{"compound": "NbTa5N6", "space_group": "No. 139", "method": "PET-OMAD-S (machine-learned potential)", "remark": "doubtful: the cell and its end members may not have kept one structure", "mixing energy relative to NbN and TaN in the Pm-3m structure [meV/atom]": -1.515}